Simulation summary

| formula | symmetry | functional | remark | E − E_1T [meV per atom] |
|---|---|---|---|---|
| SnSe2 | P63/mmc | HSE06+D3(BJ) | doubtful: it includes the strain energy of another functional's geometry | 278.5 |
| tin disulfide (SnS2) | R-3m | r2SCAN+rVV10 | doubtful: it includes the strain energy of another functional's geometry | 0.18 |